We ran r²SCAN+D4 on antimony trioxide (Sb2O3) in Cmc2_1, orthorhombic and found that its magnetization M is 0.00 Bohr magnetons per atom.
Experimentally, Co0.25Ni0.75 (alloy, Fm-3m) has a saturation moment per atom of 0.89 μB. We ran r2SCAN on L12-ordered CoNi3 and found that its magnetization M is 1.02 Bohr magnetons per atom.
When Cu3Co2V2O10 in P-3m1, trigonal is calculated with r2SCAN, the magnetization M is 0.00 Bohr magnetons per atom.
When Y2NiCrO6 in P21/c is calculated with r2SCAN, the calculated density is 5.90 g/cm³, the energy above the convex hull of competing phases is 3 meV atom⁻¹ and the energy of cohesion is 6.21 eV/atom.
We ran r2SCAN on LiMg2GaS4 in I-42m, tetragonal and found that its enthalpy of formation is -1.41 eV/atom.
We ran an optimally tuned hybrid (PBE-based, with a spin-orbit correction) on Cs2PdAs2 in Cmcm, orthorhombic and found that its min. direct gap minus Eg (optimally tuned hybrid DFT) is 0.39 eV.
We ran r2SCAN on Si5O8Br4 in I-4 and found that its magnetization M is 0.00 Bohr magnetons per atom.
When Cs2CuMnCl6 in C2/m, monoclinic is calculated with r2SCAN, the average volume per atom is 28.1 A^3/atom.